Relaxed structures from a DFT study of Ag on Al's site in Al8SbAs7 (F-43m)

They can include metastable forms and reference structures, such as a clean host or a free molecule. Learned potentials proposed many of the starting structures, and made any amorphous part.

A periodic cell (1 Ag, 63 Al, 56 As and 8 Sb atoms, charge -1, atomic moments summing to 0.6 μB), relaxed in r2SCAN:
128
Lattice="-11.485 0 11.485 0 11.485 11.485 -11.485 11.485 0" pbc="T T T"
As -2.863 2.85 0.025
As -8.606 8.606 0.006
As -2.862 0.027 2.847
As -5.737 2.866 2.872
As -8.619 5.747 2.879
As -2.871 5.738 2.871
As -11.48 8.614 2.873
As -5.747 8.614 2.875
As -8.613 11.476 2.866
As -11.483 14.356 2.872
Al -4.309 4.309 4.309
Al -7.175 7.178 4.314
Al -10.051 10.059 4.313
Al -12.91 12.918 4.309
As -2.871 2.869 5.74
As -5.742 5.74 5.745
As -8.614 8.613 5.741
As -2.869 8.616 5.75
As -14.337 8.718 5.713
As -11.468 11.5 5.741
Sb -5.742 11.488 5.744
As -8.626 14.338 5.747
Sb -11.482 17.227 5.745
As -8.623 2.874 5.751
Al -7.179 4.31 7.177
Al -10.008 7.242 7.24
Al -4.311 7.177 7.175
Al -7.24 9.998 7.238
Al -12.912 10.068 7.155
Al -10.051 12.918 7.167
Al -15.73 12.969 7.241
Al -12.973 15.729 7.238
As -8.621 0.016 8.613
As -11.474 2.865 8.616
As -5.745 2.87 8.611
As -8.618 5.741 8.61
As -2.869 5.746 8.613
As -11.508 8.61 8.619
As -5.738 8.617 8.614
As -0.003 8.61 8.609
As -14.346 11.485 8.623
As -8.62 11.491 8.621
As -2.873 11.484 8.611
As -11.473 14.355 8.618
As -5.745 14.368 8.621
As -14.329 5.714 8.682
As -17.257 8.702 8.664
Al -7.241 7.239 9.991
Al -10.001 9.981 9.986
Al -7.166 12.923 10.048
Al -12.977 12.984 9.995
Al -15.731 15.73 9.992
Al -10.044 15.803 10.05
Al -10.057 4.312 10.053
Al -12.923 7.128 10.056
Al -15.792 10.066 10.066
Al -4.312 10.062 10.055
Al -18.656 12.915 10.053
Al -12.913 18.66 10.054
As -8.609 2.872 11.475
As -11.47 5.738 11.499
Sb -5.74 5.744 11.48
As -14.347 8.612 11.481
As -8.618 8.613 11.493
As -2.874 8.611 11.475
As -17.224 11.498 11.498
Sb -11.482 11.485 11.492
As -5.745 11.486 11.491
As -14.353 14.359 11.498
As -8.613 14.355 11.485
As -11.485 17.224 11.488
Sb -5.73 17.213 11.483
Al -12.911 4.31 12.915
Al -10.053 7.159 12.916
Al -7.168 10.043 12.923
Al -18.652 10.057 12.915
Al -15.8 12.921 12.921
Al -4.303 12.919 12.914
Al -12.926 15.808 12.932
Al -10.055 18.655 12.92
Al -15.732 7.241 12.973
Al -12.98 9.986 12.984
Al -21.473 12.98 12.973
Al -9.989 12.98 12.989
Al -18.723 15.734 12.979
Al -7.234 15.735 12.984
Al -15.736 18.723 12.987
Al -12.979 21.475 12.974
As -8.625 5.749 14.34
As -17.225 14.343 14.343
As -11.473 8.612 14.357
As -14.352 11.494 14.359
As -8.61 11.476 14.362
As -11.493 14.358 14.362
As -14.371 17.223 14.371
As -17.231 20.095 14.363
Al -12.975 7.237 15.733
Al -15.733 9.997 15.735
Al -18.725 12.981 15.729
Al -7.238 12.982 15.741
Al -21.466 15.733 15.731
Al -10.009 15.745 15.749
Al -15.71 21.494 15.709
Al -10.046 10.045 15.805
Al -12.926 12.929 15.81
Al -15.846 15.802 15.809
Al -18.647 18.612 15.799
Al -13.014 18.742 15.759
As -11.48 11.489 17.227
Sb -5.741 11.483 17.222
As -14.36 14.373 17.229
As -17.279 17.188 17.186
Sb -11.514 17.232 17.244
As -20.088 20.089 17.219
Al -18.646 15.793 18.613
Al -12.913 10.061 18.66
Al -10.059 12.922 18.667
Al -15.738 12.996 18.723
Al -21.461 18.719 18.722
Ag -15.784 18.651 18.658
Al -18.722 21.475 18.723
Al -13.005 15.743 18.771
As -20.087 17.212 20.09
Al -12.974 12.98 21.477
Al -15.684 15.719 21.481
Al -18.695 18.71 21.457
Al -21.464 21.466 21.466
Sb -22.959 22.96 22.963

A periodic cell (1 Ag, 63 Al, 56 As and 8 Sb atoms, charge -2), relaxed in r2SCAN:
128
Lattice="-11.485 0 11.485 0 11.485 11.485 -11.485 11.485 0" pbc="T T T"
As -2.878 2.861 0.025
As -8.625 8.609 0.023
As -2.876 0.024 2.861
As -5.74 2.874 2.874
As -0.002 2.876 2.875
As -8.611 5.744 2.873
As -11.461 8.609 2.859
As -8.611 11.484 2.875
Al -4.305 4.31 4.309
Al -7.175 7.18 4.309
Al -10.06 10.062 4.306
Al -12.908 12.91 4.307
As -8.611 2.874 5.744
As -2.871 2.864 5.737
As -5.742 5.743 5.743
As -8.62 8.615 5.736
As -2.869 8.616 5.747
As -14.309 8.659 5.701
As -11.472 11.498 5.749
As -8.623 14.347 5.757
Al -12.93 10.04 7.125
Al -7.176 4.309 7.18
Al -10.011 7.233 7.233
Al -4.309 7.175 7.176
Al -7.239 9.993 7.232
Al -10.052 12.918 7.167
Al -15.737 12.958 7.233
Al -12.976 15.729 7.233
As -8.624 0.023 8.608
As -11.46 2.86 8.606
As -8.621 5.737 8.615
As -2.868 5.746 8.617
As -11.505 8.61 8.61
As -5.738 8.616 8.616
As -14.359 11.465 8.61
As -8.613 11.489 8.617
As -17.233 14.349 8.615
As -11.48 14.356 8.617
As -14.312 5.704 8.657
As -17.268 8.659 8.659
Al -12.931 7.126 10.038
Al -7.238 7.232 9.994
Al -15.844 10.039 10.039
Al -10.001 9.979 9.979
Al -7.163 12.926 10.044
Al -12.989 12.967 9.98
Al -15.737 15.73 9.994
Al -10.043 15.807 10.045
Al -10.061 4.307 10.061
Al -4.301 10.056 10.056
Al -18.663 12.91 10.062
Al -12.913 18.667 10.057
Sb -11.487 0.004 11.484
As -8.61 2.876 11.482
As -11.471 5.751 11.498
As -14.359 8.61 11.464
As -8.613 8.617 11.488
As -17.22 11.498 11.497
Sb -11.486 11.482 11.482
As -5.742 11.483 11.483
As -14.352 14.355 11.489
As -8.612 14.357 11.48
Sb -17.225 17.23 11.497
As -11.485 17.227 11.485
As -14.353 20.101 11.492
Al -12.908 4.308 12.909
Al -10.051 7.169 12.919
Al -7.163 10.044 12.926
Al -18.663 10.063 12.909
Al -15.802 12.917 12.918
Al -4.306 12.918 12.919
Al -12.925 15.806 12.926
Al -10.051 18.664 12.918
Al -15.737 7.234 12.957
Al -12.99 9.979 12.967
Al -21.474 12.983 12.981
Al -9.991 12.977 12.978
Al -18.724 15.731 12.993
Al -7.224 15.745 12.969
Al -15.731 18.724 13.004
Al -12.973 21.483 12.994
As -14.355 5.738 14.349
As -8.622 5.758 14.348
As -17.233 8.615 14.348
As -17.212 14.347 14.347
As -11.481 8.617 14.357
As -14.352 11.489 14.356
As -8.611 11.479 14.358
As -11.489 14.357 14.358
As -14.352 17.224 14.373
As -17.23 20.102 14.374
Al -12.976 7.232 15.731
Al -15.737 9.994 15.729
Al -18.723 12.993 15.731
Al -7.224 12.969 15.745
Al -21.462 15.732 15.731
Al -10 15.745 15.744
Al -12.985 18.771 15.742
Al -15.684 21.468 15.742
Al -10.044 10.044 15.807
Al -12.925 12.926 15.807
Al -15.838 15.813 15.813
Al -18.64 18.616 15.814
Sb -17.224 11.496 17.229
As -11.486 11.484 17.228
As -14.352 14.373 17.225
Sb -22.96 17.23 17.23
As -17.269 17.186 17.186
Sb -11.511 17.227 17.227
As -20.081 20.102 17.224
Sb -17.228 22.943 17.226
Al -18.641 15.813 18.616
Al -12.913 10.056 18.668
Al -10.05 12.917 18.663
Al -15.731 13.005 18.723
Al -21.451 18.724 18.723
Ag -15.791 18.664 18.661
Al -12.987 15.743 18.77
Al -18.712 21.468 18.77
As -14.354 11.492 20.1
As -17.23 14.374 20.102
As -20.082 17.225 20.102
As -22.963 20.101 20.102
Al -12.974 12.997 21.48
Al -15.684 15.743 21.467
Al -18.713 18.771 21.469
Al -21.461 21.484 21.482
Sb -17.227 17.227 22.942

A periodic cell (64 Al, 56 As and 8 Sb atoms), relaxed in r2SCAN:
128
Lattice="-11.485 0 11.485 0 11.485 11.485 -11.485 11.485 0" pbc="T T T"
Sb 0 0 0
As -2.871 2.871 0.005
Sb -5.742 5.743 0
As -8.614 8.614 0.005
As -2.871 0.005 2.871
As -5.737 2.871 2.871
As -0.005 2.871 2.871
As -8.614 5.748 2.871
As -2.871 5.738 2.871
As -11.48 8.614 2.871
As -5.748 8.614 2.871
As -8.614 11.48 2.871
Al -4.311 4.311 4.311
Al -7.174 7.174 4.311
Al -10.053 10.053 4.311
Al -12.916 12.916 4.311
Sb -5.743 0 5.743
As -8.614 2.871 5.748
As -2.871 2.871 5.737
Sb -11.485 5.743 5.743
As -5.743 5.742 5.743
Sb 0 5.743 5.742
As -14.356 8.614 5.748
As -8.614 8.614 5.737
As -2.871 8.614 5.748
As -11.485 11.485 5.743
Sb -5.742 11.485 5.742
As -8.614 14.356 5.748
Al -7.174 4.311 7.174
Al -9.991 7.237 7.237
Al -4.311 7.174 7.174
Al -7.237 9.991 7.237
Al -12.916 10.053 7.174
Al -10.053 12.916 7.174
Al -15.733 12.979 7.237
Al -12.979 15.733 7.237
As -8.614 0.005 8.614
As -11.48 2.871 8.614
As -5.748 2.871 8.614
As -14.356 5.748 8.614
As -8.614 5.738 8.614
As -2.871 5.748 8.614
As -17.222 8.614 8.614
As -11.49 8.614 8.614
As -5.737 8.614 8.614
As -0.005 8.614 8.614
As -14.356 11.48 8.614
As -8.614 11.49 8.614
As -2.871 11.48 8.614
As -11.48 14.356 8.614
As -5.748 14.356 8.614
As -8.614 17.223 8.614
Al -7.237 7.237 9.991
Al -9.991 9.991 9.991
Al -12.979 12.979 9.991
Al -15.733 15.733 9.99
Al -10.053 4.311 10.053
Al -12.916 7.174 10.053
Al -15.796 10.053 10.053
Al -4.311 10.053 10.053
Al -18.659 12.916 10.053
Al -7.174 12.916 10.053
Al -10.053 15.796 10.053
Al -12.916 18.659 10.053
As -8.614 2.871 11.48
As -11.485 5.742 11.485
Sb -5.742 5.743 11.485
As -14.356 8.614 11.48
As -8.614 8.614 11.49
As -2.871 8.614 11.48
As -17.227 11.485 11.485
Sb -11.485 11.485 11.485
As -5.742 11.485 11.485
As -14.356 14.356 11.49
As -8.614 14.356 11.48
As -11.485 17.227 11.485
Al -12.916 4.311 12.916
Al -10.053 7.174 12.916
Al -18.659 10.053 12.916
Al -7.174 10.053 12.916
Al -15.796 12.916 12.917
Al -4.311 12.916 12.917
Al -12.916 15.796 12.916
Al -10.053 18.659 12.917
Al -15.733 7.237 12.979
Al -12.979 9.991 12.979
Al -21.476 12.979 12.979
Al -9.991 12.979 12.979
Al -18.722 15.733 12.979
Al -7.237 15.733 12.979
Al -15.733 18.722 12.979
Al -12.979 21.475 12.979
As -8.614 5.748 14.356
As -11.48 8.614 14.356
As -5.748 8.614 14.356
As -14.356 11.49 14.356
As -8.614 11.48 14.356
As -17.222 14.356 14.356
As -11.49 14.356 14.356
As -14.356 17.223 14.356
Al -12.979 7.237 15.733
Al -15.733 9.991 15.733
Al -18.722 12.979 15.733
Al -7.237 12.979 15.733
Al -21.476 15.733 15.733
Al -9.991 15.733 15.733
Al -12.979 18.722 15.733
Al -15.733 21.475 15.733
Al -10.053 10.053 15.796
Al -12.916 12.916 15.796
Al -15.796 15.796 15.796
Al -18.659 18.659 15.796
As -8.614 8.614 17.222
As -11.485 11.485 17.227
As -14.356 14.356 17.222
As -17.227 17.227 17.227
Al -12.916 10.053 18.659
Al -10.053 12.916 18.659
Al -15.733 12.979 18.722
Al -12.979 15.733 18.722
Al -18.659 15.796 18.659
Al -21.476 18.722 18.722
Al -15.796 18.659 18.659
Al -18.722 21.475 18.722
Al -12.979 12.979 21.476
Al -15.733 15.733 21.475
Al -18.722 18.722 21.476
Al -21.476 21.475 21.475

A periodic cell (32 Al, 28 As and 4 Sb atoms), relaxed in HSE06:
64
Lattice="0 11.485 0 -11.485 0 0 0 0 11.485" pbc="T T T"
As -5.742 0 0
Sb 0 0 0
As -2.871 2.872 0.003
Sb -5.742 5.743 0
As 0 5.743 0
As -8.613 8.614 0.003
Al -4.312 1.431 1.432
Al -1.432 4.311 1.432
Al -10.054 7.173 1.432
Al -7.174 10.053 1.432
Al -9.996 1.489 1.49
Al -7.233 4.252 1.49
Al -4.253 7.232 1.49
Al -1.49 9.995 1.49
As -2.871 0.005 2.871
As -5.738 2.872 2.871
As -0.003 2.872 2.871
As -8.613 5.747 2.871
As -2.871 5.739 2.871
As -11.48 8.614 2.871
As -5.746 8.614 2.871
As -8.613 11.482 2.871
Al -1.432 1.431 4.311
Al -7.232 1.489 4.253
Al -9.996 4.253 4.253
Al -4.312 4.31 4.311
Al -7.175 7.173 4.311
Al -1.49 7.232 4.253
Al -4.253 9.995 4.253
Al -10.054 10.053 4.312
Sb -5.742 0 5.742
As 0.001 0 5.742
As -8.613 2.872 5.746
As -2.871 2.872 5.738
As -5.742 5.743 5.742
Sb 0 5.743 5.742
As -8.613 8.614 5.738
As -2.871 8.614 5.746
Al -10.054 1.431 7.175
Al -4.253 1.489 7.232
Al -7.174 4.311 7.174
Al -1.49 4.252 7.233
Al -9.996 7.232 7.232
Al -4.312 7.173 7.175
Al -7.233 9.995 7.233
Al -1.432 10.053 7.174
As -8.613 0.005 8.613
As -11.48 2.872 8.613
As -5.746 2.872 8.613
As -8.613 5.739 8.613
As -2.871 5.747 8.613
As -5.738 8.614 8.613
As -0.003 8.614 8.613
As -2.871 11.482 8.613
Al -1.49 1.489 9.996
Al -4.253 4.253 9.996
Al -7.232 7.232 9.996
Al -9.996 9.995 9.996
Al -7.175 1.431 10.054
Al -10.054 4.31 10.054
Al -1.432 7.173 10.054
Al -4.312 10.053 10.054
As -8.613 2.872 11.48
As -2.871 8.614 11.48

The host's own cell (Al8SbAs7), relaxed in HSE06 with the lattice held:
{"group": "F-43m", "cell": {"a": 11.485}, "sites": [["Al", "16e", 0.1246, 0.1246, 0.3754], ["Al", "16e", 0.13, 0.13, 0.87], ["As", "4b", 0, 0, 0.5], ["As", "24g", 0.0005, 0.25, 0.25], ["Sb", "4a", 0, 0, 0]]}

A periodic cell (1 Ag, 31 Al, 28 As and 4 Sb atoms, charge +1, net moment 1 μB), relaxed in HSE06 with forces of up to 0.13 eV/Å left:
64
Lattice="0 11.485 0 -11.485 0 0 0 0 11.485" pbc="T T T"
As -2.841 2.859 0.015
As -8.624 8.642 0.015
Al -4.289 1.436 1.423
Al -1.419 4.323 1.423
Al -10.047 7.194 1.423
Al -7.16 10.063 1.422
Al -9.972 1.51 1.482
Al -7.235 4.248 1.487
Al -4.233 7.25 1.486
Al -1.479 10.004 1.485
As -2.85 0.037 2.839
As -11.446 8.633 2.839
As -8.601 0.001 2.862
As -11.482 2.882 2.862
As -5.728 2.878 2.86
As -8.605 5.754 2.86
As -2.85 5.753 2.86
As -5.73 8.633 2.861
Al -7.225 1.499 4.227
Al -9.983 4.258 4.227
Al -1.49 7.299 4.199
Al -4.183 9.993 4.199
Al -1.415 1.432 4.293
Al -4.278 4.319 4.291
Al -7.164 7.205 4.291
Al -10.051 10.068 4.293
As -11.461 0.022 5.723
As -8.61 2.873 5.737
As -2.869 2.861 5.713
As -5.808 5.675 5.693
Sb -0.009 5.774 5.723
As -8.622 8.614 5.713
As -2.833 8.65 5.708
Sb -5.709 11.473 5.724
Al -10.045 1.438 7.136
Al -1.42 10.063 7.107
Al -4.239 1.499 7.229
Al -7.186 4.297 7.178
Al -1.508 4.254 7.189
Al -9.983 7.244 7.229
Ag -4.284 7.198 7.189
Al -7.229 9.975 7.188
As -8.6 0.015 8.604
As -11.468 2.882 8.604
As -5.748 2.864 8.601
As -8.619 5.735 8.602
As -0.011 8.628 8.582
As -2.855 11.472 8.582
As -2.831 5.668 8.714
As -5.815 8.652 8.714
Al -1.499 1.5 9.946
Al -9.982 9.983 9.946
Al -7.164 1.437 10.043
Al -4.258 4.202 10.004
Al -10.046 4.319 10.043
Al -7.281 7.225 10.004
Al -1.412 7.207 10.052
Al -4.276 10.07 10.052
Sb -11.467 0.015 11.463
As -5.738 0.014 11.479
As -8.604 2.879 11.463
As -11.468 5.745 11.479
Sb -5.733 5.749 11.483
As -2.856 8.627 11.476

A periodic cell (1 Ag, 31 Al, 28 As and 4 Sb atoms, net moment 2 μB), relaxed in HSE06:
64
Lattice="0 11.485 0 -11.485 0 0 0 0 11.485" pbc="T T T"
As -5.741 0.005 0
As -2.857 2.857 0.017
As -11.478 5.743 0
As -8.627 8.627 0.017
Al -4.296 1.433 1.431
Al -1.432 4.318 1.433
Al -10.051 7.188 1.431
Al -7.166 10.052 1.433
Al -9.987 1.497 1.488
Al -7.231 4.252 1.491
Al -4.248 7.235 1.492
Al -1.484 10 1.487
As -2.859 0.026 2.847
As -11.458 8.625 2.847
As -8.605 0 2.864
As -11.484 2.879 2.864
As -5.736 2.872 2.866
As -8.611 5.747 2.866
As -2.858 5.754 2.871
As -5.73 8.626 2.871
Al -1.481 7.285 4.233
Al -4.199 10.003 4.233
Al -1.423 1.431 4.299
Al -7.227 1.491 4.252
Al -9.993 4.257 4.252
Al -4.287 4.315 4.306
Al -7.169 7.197 4.306
Al -10.052 10.061 4.299
As -11.465 0.019 5.727
As -8.619 2.865 5.738
As -2.869 2.861 5.729
As -5.819 5.665 5.706
Sb -0.009 5.757 5.728
As -8.623 8.614 5.729
As -2.815 8.669 5.685
Sb -5.727 11.474 5.728
Al -1.425 10.059 7.117
Al -10.051 1.433 7.153
Al -4.253 1.486 7.232
Al -1.489 4.245 7.21
Al -7.197 4.286 7.187
Al -9.997 7.231 7.232
Ag -4.28 7.204 7.165
Al -7.239 9.995 7.21
As -8.616 0.012 8.611
As -11.472 2.868 8.611
As -5.75 2.86 8.613
As -8.623 5.734 8.613
As -0.011 8.623 8.593
As -2.861 11.473 8.593
As -2.834 5.656 8.696
As -5.827 8.65 8.696
Al -1.498 1.49 9.977
Al -4.261 4.212 10.019
Al -7.271 7.223 10.019
Al -1.426 7.191 10.049
Al -9.994 9.986 9.977
Al -4.292 10.058 10.049
Al -7.173 1.429 10.052
Al -10.055 4.311 10.052
Sb -11.478 0.006 11.472
As -8.609 2.874 11.475
Sb -5.741 5.743 11.483
As -2.867 8.617 11.479

A periodic cell (1 Ag, 31 Al, 28 As and 4 Sb atoms, charge -1, net moment 1 μB), relaxed in HSE06:
64
Lattice="0 11.485 0 -11.485 0 0 0 0 11.485" pbc="T T T"
As -5.741 0.018 0.006
As -2.862 2.859 0.014
As -11.466 5.743 0.006
Sb -5.744 5.739 0.004
As -8.624 8.622 0.013
As -2.86 8.623 0.006
Al -4.304 1.433 1.428
Al -1.436 4.322 1.432
Al -10.051 7.18 1.429
Al -7.162 10.048 1.432
Al -9.99 1.494 1.486
Al -7.242 4.242 1.488
Al -4.248 7.236 1.497
Al -1.483 10.001 1.5
As -5.741 2.853 2.849
As -8.631 5.742 2.849
As -2.866 0.028 2.854
As -0.007 2.874 2.864
As -2.87 5.741 2.878
As -11.456 8.618 2.854
As -5.743 8.614 2.878
As -8.61 11.477 2.864
Al -7.232 1.485 4.248
Al -9.999 4.252 4.248
Al -1.495 7.282 4.238
Al -4.202 9.989 4.238
Al -1.435 1.438 4.312
Al -4.36 4.318 4.3
Al -7.167 7.124 4.299
Al -10.046 10.049 4.312
As -11.467 0.017 5.734
As -8.626 2.858 5.737
As -2.886 2.884 5.725
As -5.787 5.698 5.694
Sb -0.013 5.756 5.731
As -8.6 8.598 5.725
As -2.815 8.669 5.696
Sb -5.727 11.471 5.73
Al -7.168 4.316 7.119
Al -1.43 10.054 7.121
Al -10.05 1.434 7.153
Al -4.25 1.492 7.232
Al -1.523 4.278 7.227
Al -9.992 7.234 7.232
Ag -4.296 7.187 7.162
Al -7.206 9.961 7.227
As -8.604 0.003 8.601
As -11.48 2.88 8.601
As -5.748 2.882 8.598
As -8.602 5.736 8.598
As -0.009 8.62 8.601
As -2.864 11.475 8.601
As -2.834 5.714 8.72
As -5.77 8.65 8.72
Al -7.163 1.435 10.038
Al -1.497 1.496 9.975
Al -4.247 4.234 10.007
Al -10.048 4.321 10.038
Al -7.25 7.236 10.007
Al -9.988 9.987 9.975
Al -1.416 7.178 10.071
Al -4.306 10.068 10.071
Sb -11.48 0.004 11.47
As -8.615 2.869 11.462

A periodic cell (1 Ag, 31 Al, 28 As and 4 Sb atoms, charge -2), relaxed in HSE06:
64
Lattice="0 11.485 0 -11.485 0 0 0 0 11.485" pbc="T T T"
As -5.741 0.021 0.01
As -2.867 2.858 0.017
As -11.463 5.743 0.01
As -8.626 8.617 0.017
Al -4.305 1.434 1.428
Al -1.435 4.317 1.431
Al -10.05 7.178 1.428
Al -7.167 10.049 1.431
Al -9.991 1.493 1.487
Al -7.223 4.261 1.482
Al -4.25 7.234 1.488
Al -1.501 9.983 1.492
As -5.734 2.859 2.849
As -8.625 5.75 2.849
As -2.873 0.022 2.853
As -0.005 2.872 2.87
As -2.87 5.74 2.878
As -11.462 8.611 2.853
As -5.744 8.614 2.878
As -8.612 11.479 2.87
Al -1.494 7.275 4.25
Al -4.209 9.99 4.25
Al -1.439 1.433 4.316
Al -7.227 1.492 4.251
Al -9.992 4.257 4.251
Al -4.356 4.318 4.315
Al -7.166 7.128 4.315
Al -10.051 10.045 4.316
As -11.469 0.014 5.74
As -8.623 2.861 5.741
As -2.868 2.885 5.736
As -5.784 5.699 5.69
Sb -0.016 5.74 5.74
As -8.598 8.616 5.736
As -2.811 8.672 5.683
Sb -5.744 11.468 5.74
Al -7.159 4.325 7.122
Al -1.438 10.046 7.126
Al -10.05 1.434 7.163
Al -4.25 1.492 7.228
Al -9.992 7.234 7.228
Ag -4.287 7.196 7.152
Al -1.492 4.25 7.281
Al -7.234 9.992 7.281
As -8.628 0.029 8.61
As -11.455 2.856 8.61
As -5.738 2.889 8.605
As -8.595 5.746 8.605
As -0.013 8.611 8.608
As -2.873 11.471 8.608
As -2.82 5.702 8.653
As -5.782 8.663 8.653
Al -7.163 1.441 10.04
Al -1.497 1.491 9.982
Al -10.042 4.321 10.04
Al -4.198 4.258 9.982
Al -1.438 7.123 10.044
Al -7.226 7.285 9.981
Al -9.993 9.987 9.982
Al -4.361 10.046 10.044
As -8.608 2.876 11.474
Sb -5.736 5.748 11.457
As -2.872 8.612 11.463
Sb -0.004 11.48 11.481

A periodic cell (1 Ag, 31 Al, 28 As and 4 Sb atoms, charge -1, net moment 1 μB), relaxed in HSE06 with forces of up to 0.10 eV/Å left:
64
Lattice="0 11.485 0 -11.485 0 0 0 0 11.485" pbc="T T T"
As -5.74 0.012 0.004
As -8.603 2.882 0.002
As -2.861 2.857 0.022
As -11.473 5.744 0.003
As -8.627 8.624 0.022
Al -4.298 1.437 1.431
Al -1.428 4.315 1.431
Al -10.048 7.186 1.431
Al -7.169 10.056 1.431
Al -9.986 1.498 1.491
Al -7.216 4.269 1.489
Al -4.243 7.241 1.487
Al -1.506 9.979 1.482
As -2.863 0.026 2.846
As -11.458 8.621 2.846
As -8.606 0.003 2.869
As -11.481 2.878 2.87
As -5.727 2.882 2.87
As -8.602 5.757 2.87
As -2.854 5.752 2.87
As -5.732 8.63 2.87
Al -1.483 7.287 4.24
Al -4.197 10.001 4.24
Al -1.425 1.429 4.302
Al -7.223 1.499 4.253
Al -9.985 4.261 4.253
Al -4.278 4.318 4.319
Al -7.166 7.206 4.32
Al -10.055 10.06 4.303
As -11.464 0.021 5.733
As -8.613 2.871 5.743
As -2.851 2.865 5.739
As -5.811 5.672 5.699
Sb -0.014 5.748 5.737
As -8.619 8.633 5.739
As -2.819 8.665 5.679
Sb -5.737 11.47 5.737
Al -1.433 10.052 7.117
Al -10.047 1.437 7.165
Al -4.247 1.49 7.234
Al -7.186 4.298 7.193
Al -9.994 7.238 7.234
Ag -4.284 7.201 7.188
Al -1.462 4.219 7.266
Al -7.266 10.022 7.267
As -8.638 0.038 8.622
As -11.446 2.846 8.622
As -5.74 2.868 8.621
As -8.616 5.744 8.621
As -2.828 5.652 8.627
As -0.02 8.616 8.6
As -5.832 8.657 8.628
As -2.869 11.464 8.6
Al -1.502 1.488 9.98
Al -4.21 4.233 9.992
Al -1.446 7.137 10.021
Al -7.251 7.275 9.992
Al -9.996 9.982 9.979
Al -4.348 10.038 10.021
Al -7.174 1.436 10.055
Al -10.048 4.311 10.055
As -2.877 8.608 11.446
Sb -5.73 5.755 11.456
Sb -0.002 11.482 11.48

A periodic cell (1 Ag, 31 Al, 28 As and 4 Sb atoms, charge +2), relaxed in HSE06 with forces of up to 0.11 eV/Å left:
64
Lattice="0 11.485 0 -11.485 0 0 0 0 11.485" pbc="T T T"
As -2.856 2.863 0.021
Sb -5.746 5.756 0.001
As -8.636 8.642 0.021
Al -4.296 1.435 1.428
Al -1.438 4.333 1.434
Al -10.065 7.203 1.428
Al -7.167 10.062 1.434
Al -9.976 1.523 1.494
Al -7.241 4.258 1.49
Al -4.248 7.253 1.494
Al -1.495 10.004 1.494
As -2.867 0.034 2.844
As -11.466 8.632 2.845
As -5.749 2.88 2.864
As -0.019 2.88 2.867
As -8.619 5.752 2.863
As -2.868 5.762 2.87
As -5.74 8.632 2.869
As -8.619 11.481 2.868
Al -7.234 1.507 4.239
Al -9.993 4.267 4.237
Al -1.504 7.308 4.216
Al -4.193 9.996 4.215
Al -1.432 1.428 4.299
Al -4.279 4.327 4.303
Al -7.172 7.22 4.304
Al -10.073 10.069 4.299
As -11.479 0.022 5.726
As -8.629 2.873 5.734
As -2.884 2.855 5.721
As -5.834 5.665 5.703
Sb -0.028 5.776 5.73
As -8.645 8.616 5.719
As -2.869 8.631 5.737
Sb -5.725 11.469 5.729
Al -10.062 1.437 7.136
Al -1.433 10.067 7.113
Al -4.256 1.509 7.238
Al -7.205 4.295 7.195
Al -1.512 4.25 7.191
Al -9.99 7.245 7.239
Ag -4.318 7.18 7.195
Al -7.251 9.985 7.192
As -8.62 0.023 8.615
As -11.477 2.88 8.614
As -5.766 2.861 8.608
As -8.641 5.732 8.608
As -0.03 8.627 8.583
As -2.872 11.47 8.583
As -2.854 5.66 8.703
As -5.838 8.645 8.704
Al -1.515 1.514 9.952
Al -4.277 4.207 10.009
Al -7.293 7.223 10.008
Al -9.985 9.984 9.952
Al -7.175 1.438 10.053
Al -10.063 4.324 10.054
Al -1.431 7.217 10.052
Al -4.282 10.069 10.053
As -5.755 0.008 11.482
Sb -0.001 0.014 11.466
As -8.62 2.879 11.47
As -0.008 5.744 11.482
As -2.875 8.624 11.48

A periodic cell (1 Ag, 31 Al, 28 As and 4 Sb atoms, charge +1, net moment 3 μB), relaxed in HSE06 with forces of up to 0.12 eV/Å left:
64
Lattice="0 11.485 0 -11.485 0 0 0 0 11.485" pbc="T T T"
As -5.745 0.006 0
As -2.851 2.847 0.025
As -11.478 5.739 0
As -8.637 8.633 0.025
Al -4.303 1.433 1.429
Al -1.418 4.312 1.432
Al -10.051 7.181 1.429
Al -7.171 10.065 1.432
Al -9.978 1.506 1.497
Al -7.245 4.239 1.505
Al -4.216 7.268 1.506
Al -1.489 9.995 1.493
As -2.858 0.035 2.839
As -11.449 8.626 2.838
As -5.732 2.873 2.868
As 0 2.876 2.87
As -2.859 5.736 2.868
As -8.611 5.752 2.868
As -5.748 8.625 2.868
As -8.608 11.484 2.87
Al -7.232 1.508 4.25
Al -9.975 4.252 4.25
Al -1.478 7.312 4.223
Al -4.172 10.005 4.223
Al -1.419 1.428 4.299
Al -4.293 4.311 4.309
Al -7.173 7.191 4.309
Al -10.056 10.065 4.299
As -11.463 0.021 5.728
As -8.619 2.865 5.747
As -2.87 2.858 5.719
As -5.816 5.668 5.708
Sb -0.021 5.75 5.72
As -8.626 8.614 5.719
As -2.824 8.66 5.685
Sb -5.734 11.463 5.72
Al -1.422 10.062 7.108
Al -10.05 1.434 7.156
Al -4.23 1.499 7.241
Al -1.498 4.234 7.217
Al -7.193 4.29 7.19
Ag -4.28 7.204 7.175
Al -9.985 7.254 7.241
Al -7.25 9.986 7.217
As -8.618 0.01 8.61
As -11.474 2.865 8.61
As -5.759 2.857 8.616
As -8.627 5.724 8.616
As -0.025 8.619 8.587
As -2.865 11.459 8.587
As -2.833 5.661 8.694
As -5.823 8.65 8.694
Al -1.502 1.494 9.969
Al -4.227 4.202 10.02
Al -7.282 7.257 10.02
Al -9.99 9.982 9.969
Al -7.177 1.423 10.056
Al -10.061 4.307 10.056
Al -1.423 7.182 10.05
Al -4.302 10.061 10.051
Sb -11.482 0.002 11.467
As -8.613 2.871 11.469
Sb -5.753 5.731 11.476
As -2.865 8.619 11.466
